Calculations on a (11-20)-oriented AlGa2As3 surface in P3m1, trigonal (8.0 Å thick layer) with DFT-PBEsol yield a conduction band minimum below the vacuum level of 4.2 eV.
Calculations on a 2D sheet of BiSbSeTe2 in C2/m, monoclinic (thickness of 2 layers) with HSE06@PBE yield a conduction band minimum below the vacuum level of 4.3 eV.
Calculations on a (11-20)-oriented ordered PbS0.75Se0.25 surface in R-3m, rhombohedral (10.5 Å thick layer) with DFT-PBE yield a conduction band minimum below the vacuum level of 4.3 eV.
With rev-vdW-DF2, we obtain for a 2D sheet of ordered SnS0.5Se0.5 in Pmc2_1, orthorhombic (1 layer thick) a conduction band minimum below the vacuum level of 3.4 eV.
Calculations on a (001)-oriented m-hafnium dioxide surface (10.5 Å thick layer) with HSE06@PBE yield a conduction band minimum below the vacuum level of 2.3 eV. As measured, HfO2 (phase not stated) has an electron affinity of 2.5 eV.
Calculations on a (110)-oriented zinc-blende gallium(III) phosphide surface in F-43m, cubic (7.8 Å thick layer) with DFT-r2SCAN yield a conduction band minimum below the vacuum level of 4.1 eV. When the (110) surface of GaP (F-43m) is measured, the electron affinity is 3.45 eV (single crystal, (110) face, cleaved surface, approximate preliminary value, photoemission).
Calculations on a (10-10)-oriented wurtzite boron phosphide surface in P6_3mc, hexagonal (16.6 Å thick layer) with HSEsol yield a conduction band minimum below the vacuum level of 4.2 eV.
With r2SCAN+rVV10, we obtain for the (110) surface of tetragonal zircon BiVO4 in I41/amd (7.7 Å film) a conduction band minimum below the vacuum level of 5.3 eV.
With DFT (LDA), we obtain for a (10-10)-oriented wurtzite indium(III) arsenide surface in P6_3mc, hexagonal (3.8 Å thick layer) a conduction band minimum below the vacuum level of 4.1 eV. Experimentally, InAs (cubic, F-43m) has an electron affinity of 4.9 eV.
With DFT-r2SCAN, we obtain for the (100) surface of HfSiSe in P4/nmm (7.2 Å film) a conduction band minimum below the vacuum level of 4.6 eV.
Calculations on a (11-20)-oriented GaSbP6 surface in R3m, rhombohedral (7.3 Å thick layer) with DFT-PBEsol yield a conduction band minimum below the vacuum level of 4.5 eV.
With HSE06@PBE, we obtain for a sheet of Ga2TeSe in R3m (1 layer) (remark: doubtful) a conduction band minimum below the vacuum level of 3.9 eV.
Calculations on a (110)-oriented diamond cubic silicon surface (3.8 Å film with H-terminated surfaces) with DFT-PBEsol yield a conduction band minimum below the vacuum level of 3.0 eV.
With PBE+D2, we obtain for a 2D sheet of CdP2SnS6 in R-3, rhombohedral (thickness of 3 layers) a conduction band minimum below the vacuum level of 4.1 eV.
Calculations on a sheet of BiSbSTe2 in R3m (1 layer) with optB88-vdW (remark: doubtful) yield a conduction band minimum below the vacuum level of 4.1 eV.
Calculations on a (100)-oriented SnZrSr2O6 surface in I4/m, tetragonal (5.8 Å thick layer) with HSE06@PBE yield a conduction band minimum below the vacuum level of 2.1 eV.
With LAK, we obtain for the (110) surface of zinc-blende AlAs in F-43m (22.3 Å film) a conduction band minimum below the vacuum level of 4.1 eV. As measured, AlAs (F-43m) has an electron affinity of 3.5 eV (300 K).
Calculations on a 2D sheet of gallium(II) sulfide in P-6m2, hexagonal (1 layer thick) with PBE+D4 yield a conduction band minimum below the vacuum level of 3.7 eV.
Calculations on the (0001) surface of α-quartz SiO2 in P3221 (9.1 Å film) with MS2 yield a conduction band minimum below the vacuum level of 4.3 eV. Experiment gives SiO2 (amorphous) an electron affinity of 0.9 eV (300 K, approximate).
Calculations on a (010)-oriented ZnPbS2 surface in Cm, monoclinic (3.8 Å thick layer) with DFT-PBEsol (remark: doubtful: the cells may differ in a second way, such as a distortion that only some of them made, so their differences needn't come from the stated change) yield a conduction band minimum below the vacuum level of 3.0 eV.
With DFT-r2SCAN, we obtain for a (100)-oriented PdSeS surface in Pca2_1, orthorhombic (11.7 Å thick layer) a conduction band minimum below the vacuum level of 4.6 eV.
With vdW-DF-C09, we obtain for a 2D sheet of Janus PtSSe (1 layer thick) (remark: doubtful) a conduction band minimum below the vacuum level of 4.2 eV.
With RPBE+D3, we obtain for a sheet of GeSSe in P3m1 (1 layer) (remark: doubtful) a conduction band minimum below the vacuum level of 5.4 eV.
With HSE06@PBE, we obtain for a (010)-oriented ordered Hf0.5Zr0.5O2 surface in Pmmn, orthorhombic (7.1 Å thick layer) a conduction band minimum below the vacuum level of 1.6 eV.
With RPBE, we obtain for S_Se (q = 0) (site 2 of 2) in a sheet of Mo3S4Se2 (27-atom host supercell) (remark: doubtful) a conduction band minimum below the vacuum level of 3.8 eV.
With PBE0@PBE, we obtain for a 2D sheet of PtSnS4 a conduction band minimum below the vacuum level of 4.3 eV.
Calculations on the (11-20) surface of GaAl2As3 in P3m1 (8.0 Å film) with HSE06@PBE yield a conduction band minimum below the vacuum level of 3.9 eV.
With PBE+D3, we obtain for the (11-20) surface of GaAlN2 in P3m1 (7.9 Å film) a conduction band minimum below the vacuum level of 3.5 eV.
With BLYP, we obtain for a (11-20)-oriented lanthanum yttrium oxide surface in P3m1, trigonal (5.7 Å thick layer) a conduction band minimum below the vacuum level of 1.3 eV.
Calculations on the (110) surface of NbNO in I41md (7.0 Å film) with HSE06@PBE yield a conduction band minimum below the vacuum level of 3.8 eV.
Calculations on a (100)-oriented NbVO4 surface in I-4m2, tetragonal (3.9 Å thick layer) with DFT-r2SCAN yield a conduction band minimum below the vacuum level of 4.7 eV.
Calculations on a (11-20)-oriented wurtzite zinc(II) selenide surface (7.9 Å thick layer) with DFT (LDA) yield a conduction band minimum below the vacuum level of 3.7 eV. When ZnSe (cubic, F-43m) is measured, the electron affinity is 4.09 eV.